Computed values

compound; space group; system; theory; remark; result
the gas-phase protolysis GeH3OCH3 + CH3OH → GeH2(OCH3)2 + H2; -; -; transition-state theory with Eckart tunneling on ωB97M-V//ωB97X-D3(BJ); this method missed its lab check on rates; "log10 of the per-collision reaction probability at 100 °C in the high-pressure limit -24.5; log10 of the per-collision reaction probability at 200 °C in the high-pressure limit -20.5; log10 of the per-collision reaction probability at 300 °C in the high-pressure limit -17.9; log10 of the per-collision reaction probability at 400 °C in the high-pressure limit -16.0"
(0001)-oriented β-Si3N4 with 6.0 NH2 and 6.0 NH surface species per nm²; -; band of the scissor of NH2 bonded to Hf and Si (3 modes per cell) at the reacting site after the step N-H* + HfBr4 → N-HfBr3* + HBr, supercell cross-section 1.5 nm²; rev-vdW-DF2; "not checked against measurements; the product may have lower forms"; IR intensity per cell from the dynamic dipole normal to the surface 29 km/mol
wurtzite-structure ZnO with 8.33% of its cation sites occupied by Cd; -; (0001) film, equibiaxial strain -2%, one SQS realization, cell contents Zn44Cd4O48; GGA-PBEsol; "not checked against measurements; the gap is narrow, which makes responses unsure"; open-circuit longitudinal sound velocity along the c axis 6.53 km/s
low quartz (silicon(IV) oxide); -; F interstitial defect, overall spin moment 1 μB when the defect charge is 0, 0 μB when it is -1; HSE; such values missed their lab check; "PL FWHM (0 K, electron capture, initial charge 0) 0.68 eV; FWHM at 0 K of the luminescence from hole capture by a centre of charge -1 0.52 eV"
elementary step Co(CH2CHCH2)(CO)3* → Co(CH2CHCH)(CO)3* + H* on CoSi(100) (Co/Si termination, Cl precoverage 6.4 nm⁻²); -; cell cross-section 1.56 nm^2; harmonic transition-state theory on rev-vdW-DF2; "this method missed its lab check on clean surfaces' barriers; the surface itself rearranges; the layer rearranges into a higher form than its reference, and a lower one may exist; the barrier may be too high, as the path starts above the reactants' lowest state; may be too fast, as any rise to the separated fragments isn't counted"; "log10 of the rate constant of the forward reaction in s⁻¹ at 200 °C 7.6; log10 of the rate constant of the forward reaction in s⁻¹ at 300 °C 8.9; log10 of the rate constant of the forward reaction in s⁻¹ at 400 °C 9.8"
divanadium nitride; #162; Ga atom occupying a vanadium lattice site, rich limits from the elemental reference phases or the onset of spontaneous vacancy formation, neglecting secondary compound phases; r²SCAN; not checked against measurements; "Ga impurity formation energy in the V-rich limit, referenced to bulk Ga 2.75 eV; Ga impurity formation energy in the N-rich limit, referenced to bulk Ga 1.11 eV"
Zn/Ge co-doped rocksalt AlN with 16.7% Zn and 16.7% Ge on the cation sites; -; fully relaxed, single Al32Zn8Ge8N48 SQS; HSE06 on r2SCAN+rVV10 geometries; this method missed its lab check; calculated bandgap energy (counting any defect levels) 3.08 eV
dissociation of adsorbed CH3OH into CH3O* and H* on Ru(10-15) bearing 1.2 2,4-dimethylpentadienyl per nm²; -; 1.69 nm² cell, dmpd: 2,4-dimethylpentadienyl; harmonic transition-state theory on rev-vdW-DF2; this method missed its lab check on clean surfaces' barriers; "log10 of the rate constant of the forward reaction in s⁻¹ at 200 °C 10.3; log10 of the rate constant of the forward reaction in s⁻¹ at 300 °C 10.8; log10 of the rate constant of the forward reaction in s⁻¹ at 400 °C 11.1; log10 kb (s⁻¹ per site, unit coverages) at 300 °C 3.4"
cubic diindium trioxide; -; Mg-Mg pair (Mg_In–Mg_In), ground-state configuration in each charge state; DD-r2SCAN; "the pair may not be bound; its two charges lie on unlike sites or axes; not checked against measurements"; "(0/2-) transition level above the valence band 2.05 eV; dε(0/-2)/dP, referenced to the VBM 3 meV/GPa; pressure coefficient of EC − ε(0/-2) 32 meV/GPa"
the reaction AlH3(N(CH3)3)* → AlH3* + N(CH3)3* on Al/Co-terminated CoAl(110) precovered with 14.3 Al per nm²; -; 0.91 nm² cell; RPBE//rev-vdW-DF2; the clean surface was searched harder than the layer; transition-state destabilisation relative to the clean surface, both energies referenced to the gas (positive = less stable) 1.50 eV
Ruddlesden-Popper Sr5Ti4O13 with 2 La for Sr and 2 Sc for Ti in 2 formula units; -; lowest arrangement found, stress-free, space group P-1, the ideal Ruddlesden-Popper cell's axes a ≤ b; PBEsol on r2SCAN+rVV10 geometries; not checked against measurements; "average Born effective charge of Sr along the a axis 2.44 e; mean strontium dynamical effective charge along the b axis 2.45 e; mean Born effective charge Z*cc of Sr 2.78 e; average Born effective charge of La along the a axis 4.08 e; mean lanthanum dynamical effective charge along the b axis 4.20 e; mean Born effective charge Z*cc of La 4.01 e"
hafnium(III) nitride; #225; V_N–Br complex, Br adjacent to 6 Hf and 12 N; r²SCAN; "not checked against measurements; the small cell strains the interstitial, raising its energy"; "Eb of interstitial Br to the vacancy (no ZPE, Eb > 0 for attraction) 5.67 eV; ZPE-corrected binding energy of interstitial bromine to the vacancy (positive for attraction) 5.67 eV"